## Mo2AsN (P-6m2)
r2SCAN meta-GGA results
density of states within about 0.2 eV of the Fermi energy: 0.519 states/eV per atom
Fermi-surface average of vF: 4.554 10⁵ m/s
G_VRH: 135.2 GPa
Young's modulus (Voigt–Reuss–Hill average): 345.0 GPa
stiffness matrix element C11: 389.3 GPa
stiffness matrix element C12: 133.8 GPa

## InB2N3 (P3m1, trigonal)
DFT (PBEsol) results
effective mass of electrons: 0.28 m_e

## alpha-tantalum, -1.5% (001) biaxial strain
DFT (PBEsol) results
ρ0λ within the basal plane: 4.008 10⁻¹⁶ Ω m²
c-axis resistivity–mean free path product: 4.270 10⁻¹⁶ Ω m²
total energy per atom referenced to zero strain: 6.351 meV atom⁻¹
average in-plane stress (tensile positive): -4.035 GPa

## wurtzite SiGe (P6_3mc, hexagonal), -1.6% (0001) biaxial strain
GLLB-SC results
calculated minimum direct band gap: 1.157 eV

## K4I3F (Pm-3m, cubic)
PBE+D3(BJ) results
mean atomic volume: 39.3 Å³ per atom

## ε-Ti2N (P42/mnm), +2.4% uniaxial strain along [110], other dimensions held
DFT (PBE) results
calculated band gap: 0.00 eV

## merenskyite (palladium ditelluride)
DFT (PBEsol) results
stiffness matrix element C13: 48.34 GPa
stiffness matrix element C33: 82.90 GPa
stiffness matrix element C44: 32.56 GPa
Poisson's ratio νH in the Hill approximation: 0.306
longitudinal sound speed in the polycrystalline material: 3.634 km s⁻¹
shear sound speed (polycrystalline): 1.920 km s⁻¹

## cadmium germanium phosphide chalcopyrite
PET-OMAD-S (machine-learned potential) results
G_VRH: 33.31 GPa
Young's modulus (Voigt–Reuss–Hill average): 86.52 GPa
stiffness matrix element C11: 105.2 GPa
stiffness matrix element C12: 58.14 GPa
stiffness matrix element C13: 56.24 GPa
stiffness matrix element C33: 94.17 GPa

## CaMg2Bi2 (P-3m1, trigonal), at 1 GPa
WC results
remark: doubtful
effective mass of electrons: 0.05 m_e

## hexagonal close-packed lutetium
DFT (PBEsol) results
compression modulus: 51 GPa
measured: bulk modulus 47.6 GPa (hcp, 300 K)

## RhPtNiAl3 (P4mm)
SevenNet-l3i5 (machine-learned potential) results
frequency of the lowest Γ-point optical mode (negative values denote imaginary frequencies): 55.68 cm⁻¹

## α′-Ag3In (Pm-3m, cubic)
WC results
compression modulus: 99 GPa